Calculated properties

Formula, Space group, System, Theory, Remark, Surface energy γ [J m⁻²]
AgHgSe, C2/m, (112) surface, DFT (r2SCAN), -, 0.3
Ba3Lu2O6, "Cmce, No. 64", (101) surface plane, DFT (r2SCAN), -, 0.8
Ta2P4O15, "P21, No. 4", (10-2) surface plane, DFT (r2SCAN), -, 0.8
sodalite-type Ca4Al6O13, -, (110) surface plane, DFT (r2SCAN), may be polar, 1.6
HfPt3, Pmmn, (021) surface, DFT (r2SCAN), -, 2.1
MnIrAl2, "P4/mmm, No. 123", (103) surface plane, DFT (r2SCAN), -, 1.8
FeSe2, "Pa-3, No. 205", "(221) surface plane, non-spin-polarized", DFT (r2SCAN), -, 1.2
Zr4O, "R-3, No. 148", (10-11) surface plane, r²SCAN+rVV10, -, 2.2
Y2In, "Pnma, No. 62", (013) surface plane, DFT (r2SCAN), -, 1.0
Ba2Pd9Sb3, "C2/c, No. 15", (11-1) surface plane, DFT (PBEsol), -, 0.9
K2Si2O5, C2/c, (11-2) surface, DFT (r2SCAN), perhaps lowered by a distortion, 0.8
Nb5V2, "I4/mmm, No. 139", (105) surface plane, DFT (r2SCAN), -, 2.2
K6PdSn2, "R-3m, No. 166", (10-11) surface plane, DFT (r2SCAN), -, 0.2
MnFe4Si3, "Amm2, No. 38", (100) surface plane, DFT (r2SCAN), -, 1.8
Ca3Cu3Ga8, "Immm, No. 71", (012) surface plane, DFT (r2SCAN), -, 1.0
Nb5Ge3, I4/mcm, (111) surface, DFT (r2SCAN), -, 2.1
Nb3AlN, "Cmcm, No. 63", (131) surface plane, DFT (r2SCAN), -, 2.2
Au3Al(NO2)4(NO3)16, "P-1, No. 2", (10-2) surface plane, r²SCAN+rVV10, -, 0.2
Ba3SbN, "Pnma, No. 62", (100) surface plane, DFT (r2SCAN), -, 0.4
Lu8Y7TiO18(O2)7, "P1, No. 1", (1-11) surface plane, DFT (r2SCAN), -, 1.1
LiNi6Si4, P-6m2, "(20-21) surface, no spin", DFT (r2SCAN), -, 1.6
Si3As4, "P-43m, No. 215", (100) surface plane, r²SCAN+rVV10, -, 0.8
MgPd6Sb, "P4/mmm, No. 123", (001) surface plane, DFT (r2SCAN), -, 1.4
AgPt5S8, F-43m, "(100) surface, another cut", DFT (r2SCAN), -, 0.6
cubic perovskite BaMoO3, Pm-3m, (110) surface, r²SCAN+rVV10, -, 1.6
Ni2O(PO4), "Pnma, No. 62", (102) surface plane, DFT (r2SCAN), -, 1.0
KMo3Te3, P63/m, (12-30) surface, r²SCAN+rVV10, -, 0.3
MnAs2O6, "P-31m, No. 162", (10-11) surface plane, r²SCAN+U, -, 1.0
Pd2Cu5, "C2/c, No. 15", (11-3) surface plane, DFT (r2SCAN), -, 1.6
PrPdPb, "P-62m, No. 189", (20-21) surface plane, DFT (r2SCAN), -, 1.0
Lu17Al6VO36, P1, (100) surface, DFT (r2SCAN), may be polar, 1.8
CaZr2N3, "Pnma, No. 62", (203) surface plane, DFT (r2SCAN), -, 1.2